We ran PBE+D3(BJ) on CdHgZr2P3Cl3 in Cm and found that its mean distance from Cd to its 5 nearest neighbours is 2.684 Å and its mean distance from Hg to its 5 nearest neighbours is 2.720 Å.